DFT-LDA predicts that TaPtSe3Te [Cm] (remark: doubtful: it includes the strain energy of another functional's geometry) has an E_form of -0.5 eV per atom.

r2SCAN meta-GGA gives Y2Ni4GeAs3 [P-4m2] a density of states within about 0.4 eV of the Fermi energy of 0.459 states/eV per atom.

r2SCAN+SOC predicts that the (11-20) surface of GaSb [R-3m] (8.7 Å film) has a calculated VBM–CBM gap of 0.5 eV. Experiment gives bulk GaSb (phase not stated) a band gap of 0.7 eV (direct, Γ15v-Γ1c transition).

DFT-LDA predicts that a (100)-oriented surface of Ti2Te3 [C2/m] (6.0 Å film) has a WF of 4.7 eV.

r2SCAN meta-GGA gives Ni3Cu3Sn2 [Pmmm] an a-axis length of 3.807 Å, a b-axis length of 3.815 Å and a lattice constant c of 7.262 Å.

vdW-DF3-opt1 predicts that Ti4C2SbP [P-6m2] has a density of states within about 0.4 eV of the Fermi energy of 0.513 states/eV per atom.

HSE12 predicts that a (010)-oriented surface of MgZn2S2Te [Imm2] (10.2 Å film) has a calculated E_g (direct) of 2.430 eV.

HSE06 hybrid DFT predicts that a neutral Ta antisite on the Ni site (Ta_{Ni}) in Ta3Ni2 [I4/mmm] (25-atom cell) has a density of states within about 0.4 eV of the Fermi energy of 0.631 states/eV per atom.

r2SCAN meta-GGA predicts that a (100)-oriented surface of KLiCrO4 [I-4] (8.3 Å film) has a specific surface energy of 0.3 J m⁻².

PET-OMAD-S (machine-learned potential) predicts that Zn on the Al site (Zn_{Al}) (site 2 of 2) in In2AlP3 [Pm] (1 in 4) has an energy of substitution of 1.1 eV.

PET-OMAD-S+D3(BJ) (machine-learned potential) predicts that In3GaTe10 [Cm] has an atomic volume of 30 Å^3/atom.

MACE-MPA-0 (machine-learned potential) gives CaYLuO4 [Cmc2_1] a bulk modulus B_0 of 123 GPa.

HISS predicts that the (100) surface of Sr2SnS3 [C2/c] (12.6 Å film) (remark: doubtful: it includes the strain energy of another functional's geometry) has a specific surface energy of 0.9 J m⁻².

HSE06 hybrid DFT predicts that Rb2ZrCl2I4 [C2/m] has an atomic volume of 41 Å^3/atom.

DFT (PBEsol) gives a (110)-oriented surface of WMn2Ga [P4/mmm] (8.4 Å film) a density of states within about 0.2 eV of the Fermi energy of 0.796 states/eV per atom, a spin polarisation of the electronic states near the Fermi level of -31.88 % and a largest local magnetic moment (spin contribution) of 1.836 μ_B.

optB88-vdW gives Cd on the In site (Cd_{In}) in Pd2InGa [P6_3/mmc] (1 in 8) a density of states within about 0.4 eV of the Fermi energy of 0.308 states/eV per atom.

rev-vdW-DF2 gives a (100)-oriented surface of CsCuF3 [I4/mcm] (9.7 Å film) (remark: doubtful) a density of states within about 0.2 eV of the Fermi energy of 0.225 states/eV per atom.

r2SCAN+SOC predicts that a neutral vacant S site (Va_{S}) (site 5 of 10) in TaMo4S10 [Cm] (30-atom cell, from the pure elements) (remark: doubtful: it includes the strain energy of another functional's geometry) has an energy of formation of 3.0 eV.

DFT (PBEsol) gives a neutral vacant Ca site (Va_{Ca}) in CaCoNiSi2 [I-4m2] (25-atom cell, from the pure elements) an energy of formation of 3.5 eV.

HSE06 hybrid DFT gives Cu on the Cd site (Cu_{Cd}) (site 3 of 3) in MgCd5S6 [R3] (1 in 20) an energy of substitution of 1.8 eV.

r2SCAN+SOC gives a neutral vacant Nb site (Va_{Nb}) in TiNbZn2 [P4/mmm] (32-atom cell) a density of states within about 0.4 eV of the Fermi energy of 0.706 states/eV per atom.

DFT-LDA predicts that a thin (010)-oriented layer of Mg2NiGa3 (about 8 Å thick (on the ordered crystal's own axes), with Cd for the outermost Mg) has a WF of 4.3 eV.

HISS gives a (010)-oriented surface of CoCuInBi [Pmc2_1] (11.0 Å film) a WF of 4.5 eV.

optPBE-vdW predicts that the (100) surface of La3AuAg3 [Imm2] (9.3 Å film) has a WF of 3.4 eV.